Computed values

Within ωB97M-V//ωB97X-D3(BJ), the protonolysis reaction SiI(CH3)3(g) + HI(g) → SiI2(CH3)2(g) + CH4(g) is found to have a H(products) − H(reactants) at 298 K of -78.4 kJ/mol, a Gibbs free energy change for the reaction at 100 °C and 1 bar of -76.4 kJ/mol, a Gibbs free energy change for the reaction at 200 °C and 1 bar of -75.4 kJ/mol, a Gibbs free energy change for the reaction at 300 °C and 1 bar of -74.2 kJ/mol and a Gibbs free energy change for the reaction at 400 °C and 1 bar of -72.7 kJ/mol.

Within ωB97M-V//ωB97X-D3(BJ), the gas-phase ligand exchange BCl3 + Si(CH3)3(N(CH3)2) → BCl2N(CH3)2 + SiCl(CH3)3 (remark: not checked against measurements) is found to have a H(products) − H(reactants) at 298 K of -123.1 kJ/mol, a Gibbs free energy change for the reaction at 100 °C and 1 bar of -121.6 kJ/mol, a Gibbs free energy change for the reaction at 200 °C and 1 bar of -121.5 kJ/mol, a Gibbs free energy change for the reaction at 300 °C and 1 bar of -121.4 kJ/mol and a Gibbs free energy change for the reaction at 400 °C and 1 bar of -121.4 kJ/mol.